Computed values

According to r2SCAN+D3(BJ), InB2N2Sb [P3m1] has a density of 6.574 g/cm³, a mean distance to the nearest neighbour of 1.872 Å, a lattice constant a of 2.787 Å, a lattice constant c of 10.75 Å and a mean distance from the Sb site to its first shell of neighbours of 2.401 Å.
At the rVV10 level, the chromium selenide CrSe2 [P-3m1] shows a density of 5.570 g/cm³, a mean distance to the nearest neighbour of 2.514 Å, a lattice constant a of 3.555 Å, a lattice constant c of 5.718 Å and a mean distance from the Se site to its 3 nearest neighbours of 2.514 Å. Experiment gives CrSe2 (P-3m1) a = 3.399, c = 5.915 Å (octahedral coordination).
At the DFT-PBE level, fluorite-type CoSi2 [Fm-3m] (-0.75% (001) biaxial strain) shows a density of 4.995 g/cm³, a mean distance to the nearest neighbour of 2.316 Å, a shortest distance from Si to its first shell of neighbours of 2.316 Å, a longest distance from Si to its first shell of neighbours of 2.316 Å and a strain normal to the (001) plane of 1.016 %. Experiment gives unstrained CoSi2 (cubic, Fm-3m) a density of 4.9 g/cm³ (298 K).
According to DFT-PBEsol, Sb [P4/mmm] has a density of 7.049 g/cm³, a mean distance to the nearest neighbour of 3.047 Å, a lattice constant a of 3.068 Å, a lattice constant c of 3.047 Å and a mean distance from the Sb site to its 6 nearest neighbours of 3.061 Å. Experimentally, Sb (grey, R-3m) has a density of 6.69 g/cm³.
According to DFT-r2SCAN, InB3As4 [P-43m] has a density of 5.409 g/cm³, a mean distance to the nearest neighbour of 2.206 Å, a lattice constant a of 5.158 Å and a mean distance from the B site to its 4 nearest neighbours of 2.173 Å.
At the DFT-PBE level, the tungsten molybdenum oxide WMoO4 [P-42_1m] shows a density of 8.390 g/cm³, a mean distance to the nearest neighbour of 1.996 Å, a lattice constant a of 4.957 Å, a lattice constant c of 5.539 Å and a mean distance from the Mo site to its 6 nearest neighbours of 2.064 Å.
At the DFT-PBE level, Sn3Si5Ge8 [Cm] (ordered Cm structure with 29% unlike-atom pairs) shows a density of 4.518 g/cm³, a mean distance to the nearest neighbour of 2.486 Å, a lattice constant a of 13.62 Å, a lattice constant b of 4.119 Å, a lattice constant c of 14.34 Å and a β of the conventional cell of 99.92 °.
At the DFT-PBE level, TiSiO4 [F-43m] shows a density of 1.849 g/cm³, a mean distance to the nearest neighbour of 1.662 Å, a lattice constant a of 7.951 Å and a mean distance from the Ti site to its 4 nearest neighbours of 1.810 Å.
According to DFT-PBEsol, the ruthenium germanide RuGe [P6_3/mmc] (starting from the wurtzite structure) has a density of 7.947 g/cm³, a mean distance to the nearest neighbour of 2.400 Å, a lattice constant a of 4.157 Å, a lattice constant c of 4.849 Å and a shortest distance from Ru to another atom of 2.400 Å.
According to PBE+D3(BJ), In2PI [R3m] has a density of 4.763 g/cm³, a mean distance to the nearest neighbour of 2.793 Å, a lattice constant a of 4.211 Å, a lattice constant c of 26.40 Å and a mean distance from the I site to its 3 nearest neighbours of 3.089 Å.
At the DFT-PBE level, the copper zinc oxide CuZnO2 [P-4m2] shows a density of 5.517 g/cm³, a mean distance to the nearest neighbour of 1.989 Å, a lattice constant a of 3.208 Å, a lattice constant c of 4.708 Å and a mean distance from the Cu site to its 4 nearest neighbours of 1.990 Å.
At the DFT (LDA) level, the tantalum titanium chromium carbide TaTiCrC [P-3m1] shows a density of 9.820 g/cm³, a mean distance to the nearest neighbour of 2.250 Å, a lattice constant a of 2.987 Å, a lattice constant c of 12.82 Å and a mean distance from the Ti site to its 3 nearest neighbours of 2.107 Å.
According to DFT-PBEsol, the iron silicide Fe3Si [Pm-3n] has a density of 7.414 g/cm³, a mean distance to the nearest neighbour of 2.286 Å, a lattice constant a of 4.442 Å and a mean distance from the Fe site to its 14 nearest neighbours of 2.581 Å. When Fe3Si (D0_3, Fm-3m) is measured, the density is 7.182 g/cm³ (X-ray).
According to DFT-PBEsol, beta-Si3N4 [P63/m] has a density of 3.176 g/cm³, a mean distance to the nearest neighbour of 1.737 Å, a lattice constant a of 7.628 Å, a lattice constant c of 2.912 Å and a shortest distance from Si to another atom of 1.734 Å. In the lab, it shows a density of 3170 kg/m³ (β) and a = 7.608, c = 2.911 Å (hexagonal, 298 K, hexagonal form with the shorter c axis).
At the DFT-PBEsol level, spinel CoRh2O4 shows a density of 7.268 g/cm³, a mean distance to the nearest neighbour of 1.971 Å, a lattice constant a of 8.438 Å and a mean distance from the Co site to its 4 nearest neighbours of 1.941 Å. Experimentally, CoRh2O4 (Fd-3m) has a = 8.501 Å (spinel, quenched from 1073 K, X-ray diffraction).
According to DFT-PBE, CaPbAl4Te8 [P422] has a density of 5.010 g/cm³, a mean distance to the nearest neighbour of 2.765 Å, a lattice constant a of 8.215 Å, a lattice constant c of 6.757 Å and a mean distance from the Ca site to its 8 nearest neighbours of 3.440 Å.
At the DFT-r2SCAN level, the platinum mercury sulfide Pt2HgS3 [P-3m1] shows a density of 9.755 g/cm³, a mean distance to the nearest neighbour of 2.440 Å, a lattice constant a of 7.124 Å, a lattice constant c of 5.321 Å and a mean distance from the S site to its 3 nearest neighbours of 2.378 Å.
At the DFT-PBEsol level, Ti4IrAu3 intermetallic [P4/mmm] shows a density of 12.54 g/cm³, a mean distance to the nearest neighbour of 2.721 Å, a lattice constant a of 6.652 Å, a lattice constant c of 2.916 Å and a mean distance from the Au site to its 14 nearest neighbours of 2.967 Å.
At the DFT-PBE level, SiC [P-6m2] shows a density of 3.005 g/cm³, a mean distance to the nearest neighbour of 1.769 Å, a lattice constant a of 3.084 Å, a lattice constant c of 5.378 Å and a mean distance from the C site to its 4 nearest neighbours of 1.837 Å. In experiments on SiC (4H, P63mc), the density is 3.2 g/cm³.
At the DFT-PBE level, the yttrium scandium aluminum nitride Y2Sc3AlN6 [Cm] shows a density of 4.806 g/cm³, a mean distance to the nearest neighbour of 2.210 Å, a lattice constant a of 16.83 Å, a lattice constant b of 3.234 Å, a lattice constant c of 5.670 Å and a β of the conventional cell of 108.4 °.
According to DFT-PBEsol, the copper titanium oxide CuTiO2 [R-3m] has a density of 5.435 g/cm³, a mean distance to the nearest neighbour of 1.901 Å, a lattice constant a of 2.913 Å, a lattice constant c of 17.89 Å and a mean distance from the Ti site to its 4 nearest neighbours of 2.021 Å.
At the DFT-PBEsol level, the titanium phosphide TiP [Fm-3m] shows a density of 4.366 g/cm³, a mean distance to the nearest neighbour of 2.466 Å, a lattice constant a of 4.932 Å and a mean distance from the P site to its 6 nearest neighbours of 2.466 Å. In experiments on TiP (P63/mmc), the density is 4.08 g/cm³ (crystal or theoretical maximum density).
At the DFT-PBE level, the rhenium molybdenum oxide ReMoO6 [P4mm] shows a density of 5.706 g/cm³ and a lattice constant a of 5.346 Å.
At the PBE+D3(BJ) level, the zirconium tin sulfide ZrSnS4 [P-3m1] shows a density of 4.223 g/cm³, a mean distance to the nearest neighbour of 2.569 Å, a lattice constant a of 3.652 Å, a lattice constant c of 11.51 Å and a mean distance from the Zr site to its 6 nearest neighbours of 2.561 Å.